Calculated properties

GGA-PBEsol predicts that a neutral In vacancy (site 1 of 3) in In4HgSe3 [Pmn21] (32-atom cell, from the pure elements) has a formation energy of 0.43 eV. GGA-PBEsol gives a Si dopant on a Ga site (Si_{Ga}) (next to 7 Ga, 6 Ni and 1 Sc) in Ga7Ni5Sc [Imm2] (dopant: Si, 7.14%) (remark: doubtful: the average over energy may be far from the value at the Fermi level itself, and can even change the other way) a density of states within about 0.4 eV of the Fermi level of 0.480 states/eV per atom.